Crystal; Space group; Case; Theory; Remark; Result
a single Rh adatom on two layers of pseudomorphic Cu on Rh(111); -; -; transition-state theory on PBEsol; "not checked against measurements; the added element's arrangement is assumed; the prefactor is assumed, and may be tenfold off"; "site-exchange rate per path with a top-layer atom, 25 °C 2.7e+08 s⁻¹; site-exchange rate per path with a top-layer atom, 100 °C 2.5e+09 s⁻¹; site-exchange rate per path with a top-layer atom, 250 °C 3.6e+10 s⁻¹; site-exchange rate per path with a top-layer atom, 400 °C 1.6e+11 s⁻¹"
first intermediate in the aqueous oxidation of the Ge-Si bond of Ge(GeH3)(SiH3)(OH)-SiH3 (a cluster model of SiGe) by peracetic acid; -; "3 further explicit waters, etchant at 1 mol/L, multistep oxidation; at this point: with the bond whole"; B3LYP-D4/C-PCM; -; length of the Ge–Si bond to the leaving group 2.404 Å
α-Al2O3; R-3c; Ge migration by the vacancy mechanism, path: the lowest for long-range travel within one plane, on Al's site, paired with a vacancy of Al, charge -2; r²SCAN; "a rival form or path lies close; not checked against measurements"; "migration energy Em at ΔV/V0 = -1.5% (hydrostatic) 2.322 eV; migration energy Em at ΔV/V0 = +1.5% (hydrostatic) 2.227 eV; diffusion barrier at -2% equibiaxial strain in the (001) plane 2.070 eV; diffusion barrier at +2% equibiaxial strain in the (001) plane 2.381 eV; migration energy at -1% strain under uniaxial stress along [100], most favorable orientation 2.198 eV; migration energy at +1% strain under uniaxial stress along [100], most favorable orientation 2.248 eV"
bare (110)-oriented molybdenum surface; -; ordered monolayer of the sulfonic acid C12H26O3S (R-SO3H → RSO3* + ½ H2, R = dodecyl), molecular coverage 4.77 nm⁻², 1 per periodic cell; r2SCAN+rVV10 on rev-vdW-DF2 geometries; "this kind of calculation missed its lab check; such changes were mostly too negative"; WF shift vs. uncoated substrate -3.18 eV
low-density amorphous InGaZnO₄ (5.24 g/cm³); -; "O atom (bonded to 2 In and 1 Ga; 2.40 Å from the defect) at interstitial H (charge -1; as H on metal; nearest metals Ga at 1.6 Å, Ga at 2.5 Å, In at 2.7 Å, Ga at 3.2 Å and Ga at 3.8 Å)"; HSE06 on r2SCAN geometries; "such values missed their lab check; a learned potential made the glass; usually not the lowest form at this charge"; ¹⁷O quadrupolar coupling constant C_Q 4.69 MHz
phosphosilicate glass (PSG) with P:Si = 1:8 (Si₃₂P₄O₇₄ model); -; one triplet O2 molecule, bottleneck of one supercell, Si6P1O7 ring, centered 1.99 Å from the nearest atom of the pristine host, shortest guest–host distance 2.48 Å for O···O; r2SCAN+rVV10; "the glass is a bond-switching model; the search can miss sites where the gas takes an electron or reacts"; "site-to-site jump distance across the barrier 5.8 Å; maximum displacement of any glass atom between the initial and final states of the hop 0.2 Å; single-hop migration barrier from the shallower site (coarser settings) 0.85 eV; hopping barrier for that one jump from its deeper minimum, using coarser settings 1.06 eV"
*CCHCHCHCC → *CHCHCHCC + *C on β-Mo₂N(001) (Mo/N-terminated); -; -; harmonic transition-state theory on optB88-vdW//rev-vdW-DF2; the same calculation in rev-vdW-DF2 missed its lab check on barriers; "log10 of the forward rate constant in s⁻¹ at 200 °C 2.8; log10 of the forward rate constant in s⁻¹ at 300 °C 4.4; log10 of the forward rate constant in s⁻¹ at 400 °C 5.6; common logarithm of the rate constant of the back reaction in s⁻¹ per site, at 300 °C and unit coverages -0.8"
reaction Ru(EtCp)(dmpd)* → Ru(cyclo[C(CHCH3)CHCHCHCH])(dmpd)* + H* on Ru(0001) precovered with 5.0 O per nm²; -; 1.59 nm² cell, dmpd: 2,4-dimethylpentadienyl; r2SCAN+rVV10//rev-vdW-DF2; "the same calculation in rev-vdW-DF2 missed its lab check on clean surfaces' barriers; the barrier may be too high, as the path starts above the reactants' lowest state; any barrier to entering the layer is left out"; energy of the activated complex relative to the reactant in the gas phase -1.16 eV
gaseous MgCp(NHMe); -; name: (cyclopentadienyl)(methylamido)magnesium; ωB97X-D3(BJ); -; ZPE 3.748 eV
a-SiO₂ after densification; -; one CH4 molecule, closest guest–host pair H···O at 1.99 Å, in one cell's bottleneck, bounded by a ring of 7 Si plus 7 O and centred 1.84 Å from the nearest atom of the glass without the guest; PBE0-D3(BJ) on r2SCAN+rVV10 geometries; "not checked against measurements; the glass is a bond-switching model"; "ETS − E_gas for permeation (TS: highest point of the easiest path through the glass, gas: free-gas reference state) 3.45 eV; diffusion energy barrier ΔE_diff (top of the easiest pathway through the glass, with the lowest-energy site as zero) 3.03 eV"
wurtzite ZnO; P63mc; Li on Zn's site next to Sn on Zn's site, charge +1, atom: Li with 4 O at 1.91 to 2.07 Å, part of the defect; HSE06 ΔSCF on r2SCAN geometries; such values missed their lab check, which had only other elements; Li 1s core-level shift with respect to Li_Zn in the -1 charge state 1.07 eV
Mo(cht)(CO)₂* on a-Si₃N₄ (4.3 NH₂ and 4.3 NH per nm²), formed via Mo(cht)(CO)₃ → Mo(cht)(CO)₂* + CO; -; reaction Mo(cht)(CO)2* + H2 → MoH(cht)(CO)2* + H* (with that H on an atom that held the fragment), A = 1.16 nm² per cell; ωB97M-V//r2SCAN+rVV10; "not checked against measurements; a lower path may exist; its edge-sharing tetrahedra may be unusually reactive; one patch of a glass that a learned potential made; the reference surface relaxed to a lower form; the slab has a lower form"; ΔE‡ relative to the separated reactants 0.91 eV
HfOs; Pm-3m; r2SCAN structure; LAK; -; average carrier speed at the Fermi level 8.42 ×10⁵ m/s
t-HfO₂ (001) slab in vacuum (P42/nmc, 12 cation layers); -; indexing cell: 3.6 × 3.6 × 5.2 Å, adsorbates: none; one-shot HSE06 on r2SCAN+rVV10 orbitals and geometries; "not checked against measurements; the k-mesh can miss a band edge"; "energy from the valence band maximum to the vacuum level (average of both surfaces) 8.46 eV; Eea averaged over the two sides 2.95 eV; computed VBM–CBM gap (counting any surface states) 5.5 eV"
gas-phase dissociation SnH2(OMe)2 → SnH(OMe)2 + H; -; -; CCSD(T)//ωB97X-D3(BJ); not checked against measurements; ΔE_diss(0 K) 3.13 eV
4H-SiC; P63mc; O on C's site next to interstitial F, 4H polytype, charge 0, spin 1/2, on the quasi-cubic site of C, about Cs symmetry, nucleus: F with 2 Si at 1.67 to 1.98 Å, part of the defect, 1.98 Å from the atom with the most spin; HSE; in a test radical the isotropic part was over 25% off the all-electron value; "smallest-magnitude ¹⁹F HFC tensor principal component 484 MHz; intermediate-magnitude principal value of the ¹⁹F hyperfine tensor 485 MHz; principal value of A(¹⁹F) with the largest magnitude 510 MHz; AFC^core(¹⁹F) 5.62 MHz"